Simulation summary

| compound | symmetry | case | method | index of refraction at λ = 589 nm (if hν is below the direct bandgap) | birefringence at 589 nm (if below the direct band gap) |
|---|---|---|---|---|---|
| Lu2MgSe4 | Fd-3m | gap: HSE06, wavelength: 589, thickness: 500 | r2SCAN+rVV10 with independent particles and HSE06's gap, at 589 nm | 2.56 | 0.000 |
| lithium aluminum disulfide | I-42d, No. 122 | gap: HSE06, wavelength: 589, thickness: 500 | r2SCAN+rVV10 with independent particles and HSE06's gap, at 589 nm | 2.09 | 0.011 |
| lanthanum chromate(V) | P6$_2$22, No. 180 | gap: HSE06, wavelength: 589, thickness: 500 | r2SCAN+U with independent particles and HSE06's gap, at 589 nm | 2.04 | 0.197 |
| Na$_3$Lu$_5$Au$_2$O$_{10}$ | R-3m, No. 166 | gap: HSE06, wavelength: 589, thickness: 500 | r2SCAN with independent particles and HSE06's gap, at 589 nm | 2.17 | 0.189 |